Calculated properties

According to TASK on r2SCAN geometries, diamond (space group Fd-3m) doped with 0.781 at.% substitutional gallium on carbon sites (1.4×10²¹ atoms/cm³) (periodic dopants in charge state q = 0, undoped lattice parameters from r2SCAN, w/o SOC) (remark: not checked against measurements; its carriers are neither clearly free nor bound) has a ΔE<sub>CBM</sub> (doped minus undoped, host cores aligned) of 0.051 eV, a Bloch character retained by the conduction band edge of 96 %, a percentage contribution of gallium to the conduction band minimum (CBM) of 1.2 % and a conduction band edge spin splitting (minority minus majority) of 0.004 eV.

At the LAK on r2SCAN geometries level, diamond (space group Fd-3m) doped with 1.56 at.% substitutional aluminum on carbon sites (2.8×10²¹ atoms/cm³) (periodic dopants in charge state q = 0, undoped lattice parameters from r2SCAN, w/o SOC) (remark: not checked against measurements; its carriers are neither clearly free nor bound) shows a ΔE<sub>CBM</sub> (doped minus undoped, host cores aligned) of 0.075 eV, a Bloch character retained by the conduction band edge of 93 %, a percentage contribution of aluminum to the conduction band minimum (CBM) of 2.2 % and a conduction band edge spin splitting (minority minus majority) of 0.007 eV.

At the LAK on r2SCAN geometries level, bulk GaN (P63mc) in which mercury occupies 6.25% of the gallium positions (impurity density 2.7×10²¹ cm⁻³) (periodic dopants in charge state q = 0, undoped lattice parameters from r2SCAN, w/o SOC) (remark: not checked against measurements) shows a ΔE<sub>CBM</sub> (doped minus undoped, host cores aligned) of -0.106 eV, a Bloch character retained by the conduction band edge of 97 %, a percentage contribution of mercury to the conduction band minimum (CBM) of 5.7 % and a conduction band edge spin splitting (minority minus majority) of 0.072 eV.

At the TASK on r2SCAN geometries level, P-4m2 Si<sub>3</sub>Ge with 7.5×10²⁰ Mn atoms/cm³ occupying 6.25% of the Ge positions (ordered alloy, neutral dopants in a periodic supercell, undoped r2SCAN lattice parameters, without SOC) (remark: not checked against measurements; its carriers are neither clearly free nor bound) shows a ΔE<sub>CBM</sub> (doped minus undoped, host cores aligned) of 0.071 eV, a Bloch character retained by the conduction band edge of 73 %, a percentage contribution of manganese to the conduction band minimum (CBM) of 9.9 % and a conduction band edge spin splitting (minority minus majority) of -0.116 eV.

According to HSE06 on r2SCAN geometries, Zn<sub>2</sub>SnO<sub>4</sub> (P<sub>4122</sub>) doped with 3.1×10^21 cm^-3 Ga on Zn sites (12.5% substitution) (neutral dopant in a periodic supercell, site coordinated by 6 O, undoped r2SCAN lattice parameters, site symmetry 2, without SOC) (remark: not checked against measurements; another form is close in energy, and other methods may prefer it) has a ΔE<sub>CBM</sub> (doped minus undoped, host cores aligned) of -0.509 eV, a Bloch character retained by the conduction band edge of 98 % and a percentage contribution of gallium to the conduction band minimum (CBM) of 4.9 %.

At the TASK on r2SCAN geometries level, GaN (P63mc) with P on 6.25% of the N sites (2.7×10²¹ cm⁻³) (periodic array of neutral dopants, at the undoped r2SCAN lattice, no spin-orbit coupling) (remark: not checked against measurements) shows a ΔE<sub>CBM</sub> (doped minus undoped, host cores aligned) of 0.074 eV, a Bloch character retained by the conduction band edge of 87 % and a percentage contribution of phosphorus to the conduction band minimum (CBM) of 1.1 %.

According to LAK on r2SCAN+rVV10 geometries, 2H-MoSe<sub>2</sub> (space group P63/mmc) with N replacing 1% of the Se atoms (3.2×10²⁰ cm⁻³) (layered crystal in bulk form, neutral dopant superlattice, r2SCAN+rVV10 cell parameters of the undoped host, SOC excluded) (remark: not checked against measurements; its carriers are neither clearly free nor bound) has a ΔE<sub>CBM</sub> (doped minus undoped, host cores aligned) of 0.029 eV, a Bloch character retained by the conduction band edge of 95 %, a percentage contribution of nitrogen to the conduction band minimum (CBM) of 0.1 % and a conduction band edge spin splitting (minority minus majority) of 0.011 eV.

At the HSE06 on r2SCAN geometries level, BAs (F-43m) with Cd on 1.56% of the B sites (5.7×10²⁰ cm⁻³) (periodic array of neutral dopants, at the undoped r2SCAN lattice, no spin-orbit coupling) (remark: not checked against measurements; its carriers are neither clearly free nor bound) shows a ΔE<sub>CBM</sub> (doped minus undoped, host cores aligned) of 0.031 eV, a Bloch character retained by the conduction band edge of 97 % and a percentage contribution of cadmium to the conduction band minimum (CBM) of 0.9 %.

At the DFT-r2SCAN level, SiGe (F-43m) with Mg replacing 1.56% of the Si atoms (3.7×10²⁰ cm⁻³) (ordered alloy, neutral dopants in a periodic supercell, undoped r2SCAN lattice parameters, without SOC) (remark: not checked against measurements; its carriers are neither clearly free nor bound) shows a ΔE<sub>CBM</sub> (doped minus undoped, host cores aligned) of 0.036 eV, a Bloch character retained by the conduction band edge of 98 %, a percentage contribution of magnesium to the conduction band minimum (CBM) of 0.2 % and a conduction band edge spin splitting (minority minus majority) of 0.001 eV.

According to LAK on r2SCAN geometries, AlAs (F-43m) with Si replacing 1.56% of the As atoms (3.4×10²⁰ cm⁻³) (periodic dopants in charge state q = 0, undoped lattice parameters from r2SCAN, w/o SOC) (remark: not checked against measurements; its carriers are neither clearly free nor bound) has a ΔE<sub>CBM</sub> (doped minus undoped, host cores aligned) of 0.020 eV, a Bloch character retained by the conduction band edge of 100 % and a percentage contribution of silicon to the conduction band minimum (CBM) of 0.4 %.

According to DFT-r2SCAN, AlP (F-43m) with Ge on 1.56% of the P sites (3.8×10²⁰ cm⁻³) (periodic array of neutral dopants, at the undoped r2SCAN lattice, site symmetry 3m, no spin-orbit coupling) (remark: not checked against measurements; another form is close in energy, and other methods may prefer it) has a ΔE<sub>CBM</sub> (doped minus undoped, host cores aligned) of 0.011 eV, a Bloch character retained by the conduction band edge of 100 %, a percentage contribution of germanium to the conduction band minimum (CBM) of 0.6 % and a conduction band edge spin splitting (minority minus majority) of 0.004 eV.

At the DFT-r2SCAN level, heavily doped Ge (Fd-3m) with O substituting for 1.56% of the host atoms (6.8×10²⁰ cm⁻³) (periodic array of neutral dopants, at the undoped r2SCAN lattice, site symmetry mm2, no spin-orbit coupling, conduction band edge taken at L) (remark: not checked against measurements; another form is close in energy, and other methods may prefer it; its carriers are neither clearly free nor bound) shows a ΔE<sub>CBM</sub> (doped minus undoped, host cores aligned) of 0.062 eV, a Bloch character retained by the conduction band edge of 79 % and a percentage contribution of oxygen to the conduction band minimum (CBM) of 0.3 %.